| compound | space group | method | CIELAB lightness L* | a* value | color parameter b* | CIELAB chroma |
|---|---|---|---|---|---|---|
| tetragonal Sn₃Ga₄MgBa₂ | P-4m2, #115 | r2SCAN | 81 | 0.00 | -1 | 1 |
| Ca8Mg2Zn | C2/m | r2SCAN | 84 | 3 | 9 | 9 |